Calculated properties

compound	case	functional	remark	core-level Co 2p3/2 binding energy (from the Fermi level, calibrated to one measured line) [eV]
bare CoSi2(111), ending in a Si-Co-Si trilayer	surface Co atom (bonded to 7 Si, and to Cl of the adsorbate; 0.4 Å below the adsorbate-free surface's top heavy atom) beside intact adsorbed MoOCl4, coverage 0.91 per nm²	r²SCAN ΔSCF on r²SCAN+rVV10 geometries	its lab check passed, but had no case like this; partly dissociated, with a bond stretched by over 18%; its calibration, in a metal, may not carry over; at best metastable, as a reacted form is lower	778.27